First-principles data

1. chlorinated m-HfO2(-111) with 2.3 terminal Cl per nm² plus 6.9 bridging Cl per nm², surface Hf atom (bonded to 4 O and 3 Cl, and to F of the adsorbate; 2.0 Å below the adsorbate-free surface's top heavy atom) beside reacted HF (split into F (on Hf) and H (on Cl)), θ = 0.76 nm⁻²: r2SCAN on r2SCAN+rVV10 geometries (remark: other products may be lower) ground-state Bader charge of Hf 2.61 e, Bader charge of Hf with the core hole (hole charge included) 2.71 e